DFT results

SiF₂ adsorbate on a hydroxylated TiO₂(001) anatase surface with a terminal OH coverage of 4.7 per nm², molecularly adsorbed at 0.78 per nm² by r2SCAN+rVV10 (remark: not checked against measurements; the gap nearly closes, so it's sensitive to the cell and method; the real surface's reconstruction is left out; a bond of the surface opens) → ΔE_ads (negative means binding) -2.75 eV
the gas-phase reaction TiCl3(O2CH) → TiCl3 + O2CH by PBE0-D3(BJ) → smallest Ti-O interatomic distance to the leaving ligand in the reactant 2.014 Å, max. Ti-O bond length, leaving ligand in reactant 2.129 Å, sum of Wiberg-Mayer bond orders to the leaving ligand 0.87, Q_Bader(L), L = leaving ligand, reactant geometry -0.62 e, De (frozen fragment geometries) 435 kJ mol⁻¹
substitutional nitrogen impurity (N_O) in amorphous InGaZnO₄, n-type limit (EF at the CBM), chemical potentials set by ½N₂ and ½O₂, original first shell of the O site: Ga at 1.83 Å, Zn at 1.93 and 1.96 Å by HISS (remark: a learned potential made the glass; not checked against measurements, and a related check on crystals missed; one site in one model; includes a lasting rearrangement of the glass) → formation energy at charge +1 6.54 eV
gaseous CF3COOH, name: trifluoroacetic acid by B2GP-PLYP-D3(BJ)//ωB97X-D3(BJ) (remark: not checked against measurements; the ion is at best metastable) → anion vertical detachment energy 1.18 eV
otherwise H-covered Si(001)-2×1, reaction AlCl3(g) → AlCl2* + Cl* (dissociative adsorption) at the two atoms of one dimer (bare Si and bare Si), 2.36 nm² cell by transition-state theory on HSE06-D3(BJ)//r2SCAN+rVV10 with a ωB97M-V cluster correction (remark: r2SCAN+rVV10 missed its lab check on barriers; the saddle may be that of another motion) → log10 of the rate constant (s⁻¹) for reaction from the adsorbed state at 400 °C 11.3, log10 of the rate constant (s⁻¹) for reaction from the adsorbed state at 600 °C 11.6, log10 of the rate constant (s⁻¹) for reaction from the adsorbed state at 800 °C 11.8, log10 of the rate constant (s⁻¹) for reaction from the adsorbed state at 1000 °C 11.9
bcc Mo Σ9 (114)[1-10] symmetrical tilt grain boundary containing Ta, substitutional solute on the Mo site, 4.75 atoms nm⁻² by r2SCAN → minimum Ta-Mo distance 2.68 Å, Bader charge of the Ta solute 0.84 e, solute-induced expansion normal to the boundary (relative to the clean boundary) 0.05 Å
bare copper(111), reaction Hf(OiPr)4 → C12H27HfO4* + H* (by C-H scission; Hf(OiPr)4 = tetraisopropoxohafnium) at a full inhibitor layer of aniline (bound by aniline → C6H6N* + ½ H2; 5.4 per nm²), 10 Pa gas pressure, 1.48 nm² cell by transition-state theory on optB88-vdW//r2SCAN+rVV10 (remark: not checked against measurements; a higher saddle may lie on the way; a surface atom is drawn up, over an unknown barrier; an unconfirmed saddle; the inhibitors move aside, over an unknown barrier; with estimated vibrations) → Arrhenius parameter Ea for the rate constant from the adsorbed state at 250 °C 2.29 eV, log10 of the first-order rate constant for reaction of the adsorbed species, in s⁻¹, at 250 °C -10.2, log10 of the backward rate constant (s⁻¹) at 250 °C 8.2, log10 of the fraction of impinging molecules that react at 250 °C -20.5
reaction Ti(CH3CH(CH3)O)4* + H* → Ti(CH3CH(CH3)O)3* + CH3CH(CH3)OH* on Si-terminated C49-TiSi2(021) (axes a < c < b) by harmonic transition-state theory on r2SCAN+rVV10//rev-vdW-DF2 (remark: the same calculation in rev-vdW-DF2 missed its lab check on barriers; the saddle is only one stage's, and another may be higher; a lower path, on which other bonds change too, may exist; DFT didn't follow the whole path) → log10 of the forward rate constant in s⁻¹ at 200 °C, per site at unit coverages -9.8, log10 of the forward rate constant in s⁻¹ at 300 °C, per site at unit coverages -5.7, log10 of the forward rate constant in s⁻¹ at 400 °C, per site at unit coverages -2.7, 300 °C reverse rate constant per site at unit coverages, log10(k/s⁻¹) 0.6
wurtzite ZnO containing 66.7 at.% magnesium relative to total cations, (0001) epitaxial film, -3% biaxial strain, alloy modeled by one Mg₃₂Zn₁₆O₄₈ SQS by r2SCAN+rVV10 → mass density ρ 3.938 g/cm^3, ω_eff,⊥ of the polar phonons (⊥ c) 505 cm^-1, effective polar phonon frequency along the c axis 479 cm^-1
KNbO₃ perovskite, (001) film coherently strained by -1% in plane, P4mm, pseudocubic frame with a ≤ b, monodomain at 0 K and fixed strain by LDA (remark: the same calculation in r2SCAN+rVV10 missed its lab check; functionals give different space groups; the cell is polar, so this may be a frozen ferroelectric's response) → smallest principal component of the static permittivity tensor 26.1, middle eigenvalue of ε_static 1340, highest principal value of the static permittivity tensor 1340
a-InGaZnO (In:Ga:Zn = 5:1:6), O atom (neighbours Zn at 1.86 Å (which has 4 O), Zn at 1.89 Å (4 O), In at 2.05 Å (3 O); 3.53 Å from the defect) at an O vacancy (charge +1; the missing O was bonded to 2 In and 2 Zn; nearest metals In at 2.0 Å, Zn at 2.1 Å, In at 2.2 Å, Zn at 2.6 Å and Ga at 3.6 Å) by r2SCAN (remark: a learned potential made the glass; this form is never the stable one in HSE06) → s-projected atomic spin population (PAW sphere) 0.003 electrons, p contribution to the atom's net spin in its projector augmented-wave (PAW) sphere 0.049 electrons
cyclo[C(CH₂CH₃)CH₂CH₂CH₂CH]* → cyclo[C(CH₂CH₃)CH₂CH₂CHCH]* + H* on Ru(10-15) by optB88-vdW//rev-vdW-DF2 (remark: not checked against measurements) → reaction energy with each species adsorbed separately -0.44 eV
Σ3 (110) twist grain boundary in rock-salt HfN by r2SCAN → distance from the centre of the largest interstitial void to the nearest atomic nucleus 2.52 Å
the reaction CH3CHC(O)CHCHCHCH* + O* → CH3CHC(O)CHCHCHC* + OH* on Ir(111) by rev-vdW-DF2 (remark: this method missed its lab check) → E_act vs. separately adsorbed reactants 1.43 eV
8-formula-unit perovskite SrTiO₃ cell containing 2 In in place of Ti and 1 vacant O site, 0 K clamped monodomain response, lowest-energy atomic arrangement found, zero-stress geometry in P1, axes apc ≤ bpc ≤ cpc by PBEsol (remark: the same calculation in r2SCAN+rVV10 missed its lab check; the cell is polar, so this may be a frozen ferroelectric's response; omits the quantum motion that keeps real SrTiO3 non-polar) → differential permittivity along a averaged over fields from −1 to +1 MV/cm 104, induced polarization along the a axis at 1 MV/cm for the stiffer field polarity 7.27 μC cm⁻², energy storage density at 1 MV/cm along the a axis, in the stiffer sense 3.17 J/cm³, P(1 MV/cm) − P(0) along a in the softer sense 11.04 μC cm⁻², dielectric energy density under 1 MV/cm applied in the more polarizable sense along a 4.81 J/cm³
gas-phase DEA reaction TaCl₂Br₃ + e⁻ → TaClBr₃⁻ + Cl by B2GP-PLYP-D3(BJ)//ωB97X-D3(BJ) (remark: not checked against measurements) → thermodynamic threshold (T = 0 K) 1.75 eV